DFT results

r2SCAN + T-matrix and Boltzmann transport predicts that the zinc interstitial (Zn_{i}) in gallium arsenide (GaAs) (charge +1, 1 unpaired electron, no free-carrier scattering) (remark: this method missed its lab check on dopants that give free carriers; the defect's scattering is probably a little low; leaves out scattering by the defect's spin or reorientation) has a defect concentration nd that lowers κL by 10% at room temperature of 1e+19 per cm³ and a defect concentration nd that lowers κL by 50% at room temperature of 1.7e+20 per cm³. HSE06 on r2SCAN geometries predicts that an O atom (bonded to 4 In at 2.17 to 2.28 Å) in non-crystalline In–Ga–Zn oxide with [In]:[Ga]:[Zn] = 10:1:1 (defect-free, quenched sample 6) (remark: such values missed their lab check; a learned potential made the glass) has a NQCC C_Q for ¹⁷O of -2.10 MHz. r2SCAN gives the vacancy–silicon complex (v_{N}–Si_{B}) in h-boron nitride (space group P6_3/mmc) (at the measured lattice, charge +2) (remark: the vacancy's electrons may be shared out unevenly) a q_Bader(B) averaged over 2 atoms 1.9 Å from the defect center of 1.83 e, a q_Bader(N) averaged over 2 atoms 2.1 Å from the defect center of -2.23 e, a Bader effective charge of an individual N atom at a distance of 2.5 Å from the defect center of -2.26 e, a q_Bader(N) averaged over 2 atoms 2.6 Å from the defect center of -2.21 e, a q_Bader(B) averaged over 2 atoms 2.7 Å from the defect center of 2.23 e and a Bader effective charge of an individual B atom at a distance of 2.8 Å from the defect center of 2.21 e. PBEsol on HSE06 geometries predicts that the vacancy–sodium complex (v_{Mg}–Na_{Mg}) in magnesium oxide (MgO) (charge +1, spin 2, about C2v symmetry, nucleus: O with 4 Mg at 2.02 to 2.21 Å and 1 Na at 2.25 Å, with the most spin, mean of 2 alike) has an isotropic hyperfine interaction with the oxygen-17 nucleus of -5.91 MHz, an axial component of the ¹⁷O hyperfine tensor, (A∥ − A_iso)/2 of -16.4 MHz, an eQV_zz/h at the ¹⁷O nucleus of -8.09 MHz and a net unpaired spin inside the atomic Voronoi polyhedron of 0.581 electrons.